Simulation summary

Q: What does DFT (r2SCAN) give for Fe5CoP3 (Amm2)?
A: The formation energy is -0.3 eV/atom.

Task: estimate the r2SCAN+rVV10 result for Cs2MoBr4 (#123).
Answer: net magnetic moment 0.0 μB/atom

Q: What does the learned potential PET-MAD give for IrAlSi (#11)?
A: The height above the crystal of the lowest other structure found, in a learned potential at its own relaxed structures is -121 meV per atom.

Task: estimate the r2SCAN+rVV10 result for CrMoBr6 (Fdd2).
Answer: net magnetic moment 0.0 μB/atom